First-principles data

Pb0.75Ni0.25S [Fm-3m], random alloy by r²SCAN+rVV10 (remark: The cell didn't keep the structure that is given, since its atoms lie 0.40 Å (rms) from their sites, so its values are those of a distorted form) => E_form -0.5 eV atom⁻¹
triclinic SrMoN3 [P1, no. 1], point defect V_Mo, Wyckoff 1a, (x, y, z) = (0.48, 0.51, 0.98), μi fixed by the compound's decomposition products by r²SCAN with HSE06 band edges (remark: further charges may be stable) => energy of defect formation with the Fermi level at the gap centre 2.12 eV
orthorhombic WMo2 (010) [Fmmm, no. 69], terminated by WMo2 over WMo2 by r2SCAN => direction-averaged surface stress (tensile positive) 3.5 N/m
Gd2S3-type yttrium(III) oxide (102) [Pnma, no. 62], terminated by Y over O, O, Y and 2 O by r2SCAN => calculated surface bandgap Eg 3.14 eV
B-type dysprosium(III) oxide, point defect Ca_Dy, 4i site at (0.47, 0, 0.19), under the growth conditions most favorable for the defect by r²SCAN with HSE06 band edges => energy of defect formation with the Fermi level at the gap centre -0.37 eV
SnB4O7 [Pmn21], interstitial O by r²SCAN with HSE06 band edges (remark: further charges may be stable) => charge-state transition level (0/+) referenced to the VBM 0.42 eV, charge-state transition level (0/+) under the CBM 4.37 eV, charge-state transition level (2-/0) referenced to the VBM 2.70 eV, charge-state transition level (2-/0) under the CBM 2.09 eV
tetragonal V2Se [P4/nmm, no. 129] by r²SCAN+rVV10 => energy per unit area required to peel a layer from the bulk 31.1 meV/Å^2, energy cost per atom of exfoliating a layer 51 meV/atom, density of states D(EF) of the free-standing layer 0.51 per eV per atom, Φ_monolayer 4.23 eV, net moment μ_net of the free-standing layer 0.38 μB per formula unit
monoclinic SrCa5O6 [C2/m, no. 12], point defect Li_Sr by r²SCAN with HSE06 band edges => full width at half maximum of the emission band at room temperature for electron capture at charge 0 0.60 eV
monoclinic Al2Ge2O7 [C2/c, no. 15], point defect Mg_Al, Δμ at the growth limit of lowest defect ΔHf by r²SCAN with HSE06 band edges => energy of defect formation with the Fermi level at the gap centre 0.85 eV
tetragonal Ca2MnPt3Ge4 (100) [P-4m2, no. 115], terminated by CaPt2Ge2 over CaMnPtGe2 by r2SCAN => E_vac − EF 4.1 eV
tetragonal ScMnAsO (102) [P4/nmm, no. 129], terminated by MnO over As, from the bulk band edges by HSE06 => electron affinity (EA) 3.8 eV
tetragonal ZnBeSe2 [I-42d, no. 122], point defect Li_Be, Δμ at the growth limit of lowest defect ΔHf by r²SCAN with HSE06 band edges (remark: further charges may be stable) => energy of defect formation with the Fermi level at the gap centre -0.27 eV